DFT results

When TbAl3Cl12 [P3112] is calculated with r2SCAN+rVV10 (remark: 4f levels left out), the energy above hull is 39 meV/atom and the density is 2.33 g/cm³.
When ThCr$_{2}$Si$_{2}$ [I4/mmm] is calculated with r²SCAN, the colour CIELAB (L*) is 76, the colour CIELAB (a*) is 1, the colour CIELAB (b*) is 0.00 and the colour CIELAB (C*) is 1.
When C$_{5}$H$_{12}$ClN$_{3}$O$_{2}$ [P2$_{1}$] is calculated with HSE06, the calculated band gap is 6.08 eV.
We ran r²SCAN on Ruddlesden–Popper BaLa$_{2}$In$_{2}$O$_{7}$ and found that its elastic constant (C11) is 203 GPa, its elastic constant (C12) is 102 GPa, its elastic constant (C13) is 103 GPa, its elastic constant (C33) is 195 GPa, its elastic constant (C44) is 62.1 GPa and its elastic constant (C66) is 61.6 GPa.
We ran r²SCAN on LaZnGa$_{3}$ [I4mm] and found that its states at the Fermi level per eV per atom of its element (La 5d) is 0.30, its states at the Fermi level per eV per atom of its element (La 4f) is 0.11, its states at the Fermi level per eV per atom of its element (Zn 3d) is 0.009, its states at the Fermi level per eV per atom of its element (Ga 4s) is 0.046 and its states at the Fermi level per eV per atom of its element (Ga 4p) is 0.20.
When Ca$_{3}$ZrZn$_{4}$ [P4/mmm] is calculated with r²SCAN, the plasma frequency is 4.06 eV, the rms Fermi velocity is 5.10 ×10⁵ m/s, the resistivity times mean free path is 16.5 ×10⁻¹⁶ Ω m², the lowest plasma frequency is 2.32 eV, the highest plasma frequency is 4.69 eV and the resistivity times mean free path along best axis is 13.0 ×10⁻¹⁶ Ω m².
We ran r2SCAN+rVV10 shifted to the HSE06 gap on MgMnGa$_{4}$Se$_{8}$ [P$\bar{4}$] and found that its refractive index at long wavelengths is 2.48, its electronic permittivity is 6.17, its refractive index at 589 nm is 2.65, its birefringence at long wavelengths is 0.002, its birefringence at 589 nm is 0.004 and its Abbe number is 11.
We ran r²SCAN on cubic CeNa3F8 [Pm-3m, #221] and found that its absorption of a small sphere in water (400 to 700 nm) is 0.84 μm²/μm³ and its absorption of a small sphere in water (700 to 1350 nm) is 2.7 μm²/μm³.
We ran r2SCAN + SOC on BaTeO3 [Pnma] and found that its valence spin splitting is 0.00 meV, its valence spin splitting coefficient α is 0.00 eV Å, its conduction spin splitting is 0.00 meV and its conduction spin splitting coefficient α is 0.00 eV Å.
When CaBi$_{2}$O$_{6}$ [P$\bar{3}$1m] is calculated with r²SCAN, the shear modulus is 43.5 GPa, the Young's modulus is 112 GPa, the Poisson ratio is 0.29, the density is 6.94 g/cm³, the hydrostatic bulk modulus is 80.5 GPa and the universal anisotropy index is 0.65.
When H$_{2}$Se [Pbcm] is calculated with r2SCAN+rVV10, the electrons per atom (filled shells, H 1s) is 0.7, the band centre from the valence band top (filled shells, H 1s) is -4.54 eV, the electrons per atom (filled shells, Se 4p) is 4.4 and the band centre from the valence band top (filled shells, Se 4p) is -2.36 eV.
We ran r2SCAN+rVV10 on Ga$_{2}$Te$_{5}$ [I4/m] and found that its electron density of states mass is 0.56 m_e, its effective density of conduction states at 300 K is 1.1e+19 per cm³, its distance to the next conduction band is 0.58 eV, its hole mass is 0.49 m_e, its hole density of states mass is 2.5 m_e and its effective density of valence states at 300 K is 1e+20 per cm³.
When La$_{3}$Ni$_{2}$Sn$_{4}$ [C2/m] is calculated with r²SCAN, the states at the Fermi level is 0.68 per eV per atom.
When NOClF4 [I4cm] is calculated with r2SCAN+rVV10, the electron density of states mass is 4.9 m_e, the effective density of conduction states at 300 K is 2.8e+20 per cm³, the distance to the next conduction band is 0.00 eV, the hole mass is 9.6 m_e, the hole density of states mass is 16 m_e and the effective density of valence states at 300 K is 1.6e+21 per cm³.
We ran r²SCAN on NiPtSb$_{4}$ [P2/m] and found that its interband ε2 (3 eV) is 19 and its interband ε2 (5 eV) is 7.3.
When TeS [P1] is calculated with r2SCAN+rVV10 shifted to the HSE06 gap, the refractive index at 589 nm (nearly perpendicular to the ac plane) is 4.16, the refractive index at 589 nm (at 11° from a) is 4.40 and the refractive index at 589 nm (at 12° from c) is 5.14.